DFT results

When the (001) surface of α-Sr2CrO4 (I4/mmm) (18.8 Å film) is calculated with DFT (PBEsol), the density of states within about 0.2 eV of the Fermi level is 0.388 states/eV per atom, the spin polarisation near the Fermi level is 90.85 % and the largest spin moment on one atom is 1.484 μB.
We ran DFT (PBE) on TiTaW2 (Cmm2) and found that its density of states within about 0.2 eV of the Fermi level is 1.175 states/eV per atom, its mean Fermi velocity is 3.465 10⁵ m/s, its shear modulus (Hill average) is 69.92 GPa, its Young's modulus (Hill average) is 189.0 GPa, its Poisson's ratio (Hill average) is 0.351 and its longitudinal speed of sound in a polycrystal is 4.542 km/s.
We ran RPBE on CoCu(11-20) surface (P-6m2) (8.6 Å thin film) and found that its density of states within about 0.2 eV of the Fermi level is 1.000 states/eV per atom and its largest spin moment on one atom is 1.823 μB.
When the (100) surface of NiSb2 (Pnnm) (13.1 Å film) is calculated with DFT (PBE), the density of states within about 0.2 eV of the Fermi level is 0.412 states/eV per atom.